compound	symmetry	case	theory	remark	result
beta-silicon nitride	-	substitutional chromium on the silicon site, net magnetization 2 μB (q = 0), 3 μB (q = -1)	DD-r²SCAN	-	trap level E_t − E_v (0/-) 2.84 eV; trap depth E_c − E_t (0/-) 4.11 eV
ZnInGaO4	R3m	Ir on Ga's site	DFT-HSE06	spin-orbit coupling matters here, and is left out; less sure for a partly filled d or f shell; a charge may not be stable; the carriers may be the host's own; the host's gap may be too narrow	trap level E_t − E_v (3+/2+) 0.03 eV; trap depth E_c − E_t (3+/2+) 3.01 eV